SOGGA predicts that neutral interstitial oxygen in SbP in P-1, #2 (36-site supercell) has an electronic density of states near the Fermi level (within about 0.4 eV) of 0.188 states/eV per atom. HSE06 predicts that a neutral O interstitial in SrScPd2Al in I-4m2 (25-atom cell) has an electronic density of states near the Fermi level (within about 0.4 eV) of 0.488 states/eV per atom. PBEsol gives the (10-10) surface of V4In2CN in P-3m1 (12.9 Å film) an electronic density of states near the Fermi level (within about 0.2 eV) of 0.777 states/eV per atom, a spin polarisation of the electronic states near the Fermi level of 3.37 % and a maximum spin magnetic moment on a single atom of 0.734 μB. SevenNet-l3i5 (machine-learned potential) predicts that the (0001) face of Co2Sn3 intermetallic in P6_3/mmc, #194 (film 12.6 angstroms in thickness) has a surface formation energy of 0.7 J m⁻². MACE-MPA-0 (machine-learned potential) predicts that Ba4O3 in P-43m has an average volume per atom of 33 Å³ per atom. PBEsol gives the (010) face of CsRbPdSe2 (cesium rubidium palladium selenide) in Imm2, #44 (film 15.2 angstroms in thickness) a surface formation energy of 0.4 J m⁻². HSE06 predicts that Mg6In2Ga in P-62m (remark: doubtful: it includes the strain energy of another functional's geometry) has an enthalpy of formation of -0.1 eV per atom. LDA gives a neutral arsenic-on-phosphorus antisite defect (site 1 of 2) in In3Ga5P2As6 in P1, #1 (32-atom supercell, referenced to the pure elements) (remark: doubtful: it includes the strain energy of another functional's geometry) a formation energy E_f of 0.1 eV. PBEsol gives Pb6CdTe7 (lead cadmium telluride) in I4/mmm, #139 a computed largest energy gap near the Fermi level of 0.339 eV and a computed HOMO-LUMO energy gap ΔE_HL of 0.339 eV. r2SCAN gives a neutral palladium vacancy (next to 3 Cu, 2 In and 7 Pd) in Pd4CuIn intermetallic in C2/m, #12 (36-site supercell) an avg. 1NN radial relaxation around the defect (+ outward, − inward) of -0.033 angstrom and a maximum displacement of a host atom from its unrelaxed position of 0.116 angstrom. SG4 gives an Ag2BiSbSe4(110) slab in Imma, #74 (film 11.4 angstroms in thickness) a computed electronic band gap of 0.7 eV. PET-MAD-S 1.6 (machine-learned potential) predicts that In3Se (indium selenide) in R-3m, #166 has an average volume per atom of 27 Å³ per atom.